optB86b-vdW on r2SCAN geometries predicts that Ta dissolved in OsAl [Pm-3m, cubic] (rich limits set by the pure elements or spontaneous vacancies, ignoring other compounds) (remark: the same calculation in r2SCAN missed its lab check; this route is in doubt) has an equilibrium activation energy of diffusion by Os vacancies, from its most stable site (Os-rich) of 5.70 eV and an equilibrium activation energy of diffusion by Os vacancies, from its most stable site (Al-rich) of 3.49 eV.